DFT results

Calculations on m-HfO2(-111), initially bare, θ(HF) = 10.7 nm⁻² (A = 1.31 nm² per surface cell) with r2SCAN+rVV10 (remark: a rebuilt layer, which a real surface needn't reach; from a provisional projection) yield a baseline mean ICOHP per surviving Hf–O back bond, prior to modification, surface Hf that goes on to bond 1 added F of -4.66 eV and a final-state average ICOHP of the unbroken back bonds to O of surface Hf atoms having 1 added F neighbors of -4.41 eV.
With r2SCAN+rVV10, we obtain for HF-exposed hydroxylated m-ZrO2(-111) (starting surface 4.5 bridging OH/nm², HF uptake 6.0 per nm²) (A = 1.33 nm² per surface cell) (remark: a rebuilt layer, which a real surface needn't reach; from a provisional projection) a baseline mean ICOHP per surviving Zr–O back bond, prior to modification, surface Zr that goes on to bond 2 added F of -4.16 eV and a final-state average ICOHP of the unbroken back bonds to O of surface Zr atoms having 2 added F neighbors of -4.18 eV.
Calculations on initially clean a-InGaZnO4 with substitutional S_O at an areal density of 3.4 nm⁻² (A = 1.16 nm² per surface cell) with r2SCAN+rVV10 (remark: from a provisional projection; one patch of a glass that a learned potential made) yield a baseline mean ICOHP per surviving Ga–O back bond, prior to modification, surface Ga that goes on to bond 1 added S of -5.49 eV and a final-state average ICOHP of the unbroken back bonds to O of surface Ga atoms having 1 added S neighbors of -5.48 eV.
Calculations on initially bare wurtzite ZnO(10-10) after replacing 4.5 O per nm² by 2 Cl apiece (A = 1.34 nm² per surface cell) with r2SCAN+rVV10 (remark: a rebuilt layer, which a real surface needn't reach; from a provisional projection) yield a baseline mean ICOHP per surviving Zn–O back bond, prior to modification, surface Zn that goes on to bond 1 added Cl of -2.19 eV and a final-state average ICOHP of the unbroken back bonds to O of surface Zn atoms having 1 added Cl neighbors of -2.10 eV.